Crystal & System & Method & Remark & Result \\
\hline
ZrO₂ (polar orthorhombic Pca2₁) doped with Fe on 6.25% of the cation sublattice and charge-balanced by vacancies on 1.56% of O sites & unstressed, one Zr₃₀Fe₂O₆₃ SQS, +P to −P along the lowest unconstrained path located, 32 f.u. switched & r2SCAN+rVV10 & - & transition-state cell volume normalised by the number of cation sites 33.86 Å^3; calculated electronic band gap (at the transition state) 2.08 eV \\
antipolar orthorhombic HfO₂ (Pbca) with 12.5 cat.% Gd, 6.25 cat.% Ce and charge-compensating oxygen vacancies (3.12% of O sites) & 0 GPa, Hf₂₆Gd₄Ce₂O₆₂ quasirandom supercell, single configuration & r2SCAN+rVV10 & - & unit-cell volume per cation site 34.24 Å^3 \\
layer-ordered wurtzite AlN with all dopants in every second basal plane (Mg on 25% and Hf on 25% of all cation sites) & Al₂₄Mg₁₂Hf₁₂N₄₈ periodic cell, no epitaxial constraint, relaxed lattice & r2SCAN+rVV10 & - & unit-cell volume per cation site 24.13 Å^3; c/a ratio 1.560; average internal structural parameter u 0.3884 \\
polar orthorhombic (Pca21) ZrO2 with Gd on 12.5% of the cation sites, Si on 6.25% of the cation sites and compensating vacancies on 3.12% of the O sites & stress-free, one quasi-random Zr26Gd4Si2O62 cell & r2SCAN+rVV10 & the polar phase is strongly distorted & unit-cell volume per cation site 34.43 Å^3; mean polar displacement of the anions from their fluorite sites 0.228 Å \\
titanium-doped Hf₀.₅Zr₀.₅O₂ in the polar Pca2_1 phase, Ti on 6.25% of cation sites & +1% biaxially strained (001) film, disorder represented by a single Hf₁₅Zr₁₅Ti₂O₆₄ SQS, concerted polarization flip, polar and spacer layers exchanging roles & r2SCAN+rVV10 & - & transition-state cell volume normalised by the number of cation sites 34.02 Å^3; calculated electronic band gap (at the transition state) 3.09 eV \\
wurtzite GaN with Li on 12.5% of the cation sites and Hf on 25% of the cation sites & stress-free, one quasi-random Ga30Hf12Li6N48 cell & r2SCAN+rVV10 & - & unit-cell volume per cation site 24.33 Å^3; c/a ratio 1.542; average internal structural parameter u 0.3928 \\
wurtzite Al0.67Sc0.33N with Ti on 4.17% of the cation sites and C on 4.17% of the anion sites & stress-free, one quasi-random Al30Sc16Ti2C2N46 cell, uniform polarization reversal through the layered hexagonal structure & r2SCAN+rVV10 & - & transition-state cell volume normalised by the number of cation sites 22.18 Å^3; c/a (TS) 1.285; calculated electronic band gap (at the transition state) 1.59 eV \\
Li/Ga co-substituted wurtzite ZnO with cation-site fractions of 4.17% Li and 4.17% Ga & no applied stress, one quasirandom Zn₄₄Li₂Ga₂O₄₈ supercell, single-domain homogeneous reversal by way of the h-BN-type structure & r2SCAN+rVV10 & - & transition-state cell volume normalised by the number of cation sites 22.26 Å^3; c/a (TS) 1.304; calculated electronic band gap (at the transition state) 1.35 eV \\
antipolar Pbca phase of ZrO₂ & cell relaxed to zero stress & r2SCAN+rVV10 & - & unit-cell volume per cation site 33.64 Å^3 \\
HfO₂ (polar orthorhombic Pca2₁) doped with Yb on 6.25% of the cation sublattice and charge-balanced by vacancies on 1.56% of O sites & stress-free, single Hf₃₀Yb₂O₆₃ special quasirandom structure, collective polarization reversal through the Pbcm intermediate with oxygen crossing the cation planes & r2SCAN+rVV10 & 4f levels left out & transition-state cell volume normalised by the number of cation sites 32.64 Å^3; calculated electronic band gap (at the transition state) 3.67 eV \\
antipolar orthorhombic (Pbca) ZrO2 with Ge on 6.25% of the cation sites & clamped to the polar phase's (111) plane at 0% biaxial strain, in its own lowest orientation, one quasi-random Zr30Ge2O64 cell & r2SCAN+rVV10 & - & unit-cell volume per cation site 33.57 Å^3; in-plane film stress, averaged over the two in-plane directions (tensile > 0) 2.3 GPa \\
polar orthorhombic (Pca21) ZrO2 with Pb on 6.25% of the cation sites and compensating vacancies on 3.12% of the O sites & stress-free, one quasi-random Zr30Pb2O62 cell, lowest unconstrained path found for polarization reversal in 32 formula units & r2SCAN+rVV10 & - & transition-state cell volume normalised by the number of cation sites 33.87 Å^3; calculated electronic band gap (at the transition state) 3.25 eV \\
Ga,Sc-codoped polar orthorhombic (Pca2_1) ZrO₂ with Ga on 6.25% and Sc on 6.25% of the cation sites and compensating vacancies on 3.12% of the O sites & zero stress, single Zr₂₈Ga₂Sc₂O₆₂ SQS cell, homogeneous polarization switching with polar and spacer layers interchanged & r2SCAN+rVV10 & the polar phase is strongly distorted & transition-state cell volume normalised by the number of cation sites 33.77 Å^3; calculated electronic band gap (at the transition state) 3.46 eV \\
wurtzite-structure Al₀.₆₇Sc₀.₃₃N with 12.5% anion-site occupancy by oxygen and 4.17% charge-compensating metal-site vacancies & unstressed, one Al₃₀Sc₁₆N₄₂O₆ SQS, +P to −P along the lowest unconstrained path located, 48 f.u. switched & r2SCAN+rVV10 & - & transition-state cell volume normalised by the number of cation sites 23.23 Å^3; c/a (TS) 1.524; calculated electronic band gap (at the transition state) 3.25 eV \\
Li/Ti co-substituted wurtzite AlN with cation-site fractions of 2.08% Li and 4.17% Ti & 0 GPa, Al₄₅Ti₂LiN₄₈ quasirandom supercell, single configuration & r2SCAN+rVV10 & - & unit-cell volume per cation site 20.91 Å^3; c/a ratio 1.595; average internal structural parameter u 0.3829 \\
Hf₀.₅Zr₀.₅O₂ (polar orthorhombic Pca2₁) doped with Sc on 6.25% of the cation sublattice and charge-balanced by vacancies on 1.56% of O sites & in-plane cell vectors of the polar phase's (111) plane scaled by +2% biaxial strain, own orientation of lowest energy, one special quasi-random Hf₁₅Zr₁₅Sc₂O₆₃ cell & r2SCAN+rVV10 & - & unit-cell volume per cation site 34.25 Å^3; in-plane film stress, averaged over the two in-plane directions (tensile > 0) 6.3 GPa \\
polar orthorhombic (Pca21) Hf0.5Zr0.5O2 with Ti on 18.8% of the cation sites & stress-free, one quasi-random Hf13Zr13Ti6O64 cell, uniform polarization reversal through the tetragonal structure & r2SCAN+rVV10 & the tetragonal structure is distorted & transition-state cell volume normalised by the number of cation sites 33.04 Å^3; calculated electronic band gap (at the transition state) 3.28 eV \\
wurtzite AlN with Si on 6.25% of the cation sites and compensating vacancies on 2.08% of the cation sites & (0001) film at -1% biaxial strain, one quasi-random Al44Si3N48 cell & r2SCAN+rVV10 & - & unit-cell volume per cation site 20.29 Å^3; c/a ratio 1.629; average internal structural parameter u 0.3789; in-plane film stress, averaged over the two in-plane directions (tensile > 0) -5.0 GPa \\
w-AlN:Sc with Sc at 50% of cation sites & ε = 0% (biaxial), (0001) film, Al₂₄Sc₂₄N₄₈ SQS supercell, collective wurtzite-to-wurtzite inversion via the layered-hexagonal geometry & r2SCAN+rVV10 & - & transition-state cell volume normalised by the number of cation sites 22.11 Å^3; c/a (TS) 1.317; calculated electronic band gap (at the transition state) 1.28 eV \\
Zn/Ti co-substituted wurtzite GaN with cation-site fractions of 4.17% Zn and 4.17% Ti & 0 GPa, Ga₄₄Zn₂Ti₂N₄₈ quasirandom supercell, single configuration & r2SCAN+rVV10 & - & unit-cell volume per cation site 22.74 Å^3; c/a ratio 1.625; average internal structural parameter u 0.3770 \\
tetragonal (P42/nmc) Hf₀.₅Zr₀.₅O₂ co-doped with Y on 12.5% and Ti on 6.25% of the cation sites, with compensating vacancies on 3.12% of the O sites & 0 GPa, Hf₁₃Zr₁₃Y₄Ti₂O₆₂ quasirandom supercell, single configuration & r2SCAN+rVV10 & the tetragonal cell is distorted, and is tetragonal only on average & unit-cell volume per cation site 33.67 Å^3 \\
Zn/Hf co-substituted wurtzite AlN with cation-site fractions of 16.7% Zn and 16.7% Hf & (0001) thin film under +1% biaxial strain, one quasirandom Al₃₂Zn₈Hf₈N₄₈ supercell & r2SCAN+rVV10 & - & unit-cell volume per cation site 22.83 Å^3; c/a ratio 1.542; average internal structural parameter u 0.3912; in-plane film stress, averaged over the two in-plane directions (tensile > 0) 3.4 GPa \\
tetragonal (P42/nmc) HfO2 with Ba on 3.12% of the cation sites and compensating vacancies on 1.56% of the O sites & clamped to the polar phase's (001) plane at -1% biaxial strain, in its own lowest orientation, one quasi-random Hf31BaO63 cell & r2SCAN+rVV10 & the tetragonal cell is distorted, and is tetragonal only on average & unit-cell volume per cation site 33.14 Å^3; in-plane film stress, averaged over the two in-plane directions (tensile > 0) -2.3 GPa \\
t-phase Hf₀.₅Zr₀.₅O₂ (P42/nmc) with 3.12% Pb (cation-site basis) and 1.56% compensating O vacancies (O-site basis) & 0 GPa, Zr₁₆Hf₁₅PbO₆₃ quasirandom supercell, single configuration & r2SCAN+rVV10 & - & unit-cell volume per cation site 33.55 Å^3 \\